DFT results

compound; case; method; remark; result
isolated Hg⁰–Hg⁰ atom pair; lowest electronic state found, relative to the separate atoms; scalar-relativistic Hartree-Fock; not checked against measurements; "interaction potential at an internuclear distance of 1 Å 399.9 eV; interaction potential at an internuclear distance of 1.1 Å 260.8 eV; interaction potential at an internuclear distance of 1.2 Å 171.8 eV; interaction potential at an internuclear distance of 1.3 Å 115.1 eV; interaction potential at an internuclear distance of 1.4 Å 77.81 eV; interaction potential at an internuclear distance of 1.5 Å 52.11 eV"
an isolated pair of neutral Cd and La atoms; lowest electronic state found, relative to the separate atoms; scalar-relativistic LDA; not checked against measurements; "interaction potential at an internuclear distance of 1.4 Å 52.50 eV; interaction potential at an internuclear distance of 1.5 Å 36.06 eV; interaction potential at an internuclear distance of 1.6 Å 24.95 eV; interaction potential at an internuclear distance of 1.8 Å 11.90 eV; interaction potential at an internuclear distance of 2 Å 5.396 eV; interaction potential at an internuclear distance of 2.2 Å 2.109 eV"